DFT results

At the DFT-PBEsol level, grain boundary diffusion of Si along the Σ5 (310)[001] symmetric tilt grain boundary in fcc Cu (remark: the same calculation in r2SCAN missed its lab check) shows a Si–V pair migration energy along [001] (Cu sites) of 0.73 eV, a Si–V pair migration energy along [1-30] (Cu sites) of 0.99 eV, a Si interstitial/interstitialcy migration energy, [001] direction of 0.44 eV and a Si interstitial/interstitialcy migration energy, [1-30] direction of 1.02 eV.